Compound; Space group; System; Method; Remark; Result; measured
Zn2CoNi; C2/m; -; DFT (r2SCAN); -; "D(E) averaged from about 0.2 eV below to about 0.2 eV above EF 0.536 states/eV per atom; mean carrier speed at the Fermi energy 4.152 10⁵ m/s; spin polarization near EF -43.10 %; largest on-site spin moment 1.741 Bohr magnetons"; -
CoPdNi4; P3m1; -; SCAN+rVV10; -; magnetic moment 0.85 μB per atom; -
Sc4Zn3AgSn4; Imm2; -; N12; -; D(E) averaged from about 0.4 eV below to about 0.4 eV above EF 0.439 states/eV per atom; -
CoCu; Pm-3m; -; DFT (LDA); -; calculated Eg 0.00 eV; -
Li2BaSe2; P-3m1; -; PET-OMat-S+D3(BJ) (machine-learned potential); -; "c44 27.18 GPa; Poisson's ratio (Hill) 0.240; aggregate compressional wave velocity VP 3.997 km/s; transverse sound velocity vt of the polycrystalline aggregate 2.338 km/s; Debye temperature from elastic constants 265.2 K"; -
Sc3RhGa2; P4/mmm; -; PET-OMat-S (machine-learned potential); doubtful: it relaxed to a cell whose proportions differ from the given one's by over 8%; formation energy -0.73 eV atom⁻¹; -
CrB-type NiB; -; -; DFT (r2SCAN); -; formation energy -0.25 eV atom⁻¹; formation enthalpy -46.4 kJ/mol (orthorhombic, 298 K)
BaAs2; P2_1/m; on the lattice of CaAs2; DFT (r2SCAN); -; lowest optical-branch frequency at the BZ center (negative for an imaginary mode) 83.51 cm-1; -